First-principles data

| Compound | Symmetry | Case | Functional | Remark | Result |
|---|---|---|---|---|---|
| (100) BaSrAu4 surface | Immm, no. 71 | 9.5 Å film | HSE06 | doubtful: it includes the strain energy of another functional's geometry | specific surface energy 0.67 J/m^2 |
| Al5Ge | Cmmm, no. 65 | neutral Ge on the Al site (Ge(Al)) (site 1 of 3), 36-atom cell | EV93 | - | D(E) averaged from about 0.4 eV below to about 0.4 eV above EF 0.396 states/eV per atom |
| ZnIn2TiO6 | R3, no. 146 | neutral native O interstitial (O(i)), 40-atom cell, from the pure elements | PBEsol | - | formation energy E_f 1.28 eV |
| PoSbBr | P3m1, no. 156 | Sc incorporated on the Po sublattice (Sc(Po)), 1 in 9 | TASK | - | net magnetic moment of the simulation cell (spin only) 0.991 Bohr magnetons; largest on-site spin moment 0.118 Bohr magnetons |
| Ba3Zr2TiO9 | P-3m1, no. 164 | neutral O vacancy (V(O)) (next to 2 Zr), 30-atom cell, from the pure elements | PBEsol | doubtful | formation energy E_f 6.30 eV |
| Ti2Ta5 | I4/mmm | - | SevenNet-l3i5 (machine-learned potential) | without LO-TO splitting | ω_max(Γ) 189 cm^-1 |
| (100) SnGe2 surface | I-4m2, no. 119 | 8.4 Å film, hydrogen-capped | HSE12+SOC | - | calculated direct band gap 1.263 eV |
| SrZn2 | P6/mmm | (11-20) surface, 11.1 Å film | PBEsol | - | specific surface energy 0.84 J/m^2 |
| CaCu3O4 | Cmmm, no. 65 | - | MACE-MPA-0 (machine-learned potential) | - | isotropic shear modulus μ (Hill approximation) 42.58 GPa; Hill-averaged Young's modulus 111.3 GPa; Poisson's ratio (Voigt–Reuss–Hill average) 0.307 |
| SrCa2Zn9 | C2/m, no. 12 | Mg incorporated on the Zn sublattice (Mg(Zn)) (site 3 of 3), 1 in 27 | PBEsol | - | ΔE_sub 0.30 eV |
| Ca4InSb | P4/mmm | neutral Sb-on-Ca antisite, 24-atom cell | LDA | - | D(E) averaged from about 0.4 eV below to about 0.4 eV above EF 0.478 states/eV per atom |
| Ba3Mn2WO9 | P-3m1 | Pt substituting for Mn, 1 in 4 | r2SCAN | - | ΔE_sub 4.51 eV |